Within r²SCAN, the (110) face of bcc Cs (terminated by Cs over Cs) is found to have a directionally averaged tensile surface stress of 0.0 N/m.
Within r²SCAN, the (010) face of NbTa3Ti (space group C2/m, No. 12) (terminated by NbTa3Ti over NbTa3Ti) is found to have a directionally averaged tensile surface stress of 2.1 N/m.
Within r²SCAN, the (01-12) face of FeTi2P3O12 (space group R-3c, No. 167) (terminated by half a layer of O over half a layer of Fe, half a layer of O and 2 O) is found to have a directionally averaged tensile surface stress of 0.8 N/m.
Within r²SCAN, the (103) surface of YbPd2Si2 (space group I4/mmm) (ending in Pd over Si) is found to have a directionally averaged tensile surface stress of 0.7 N/m.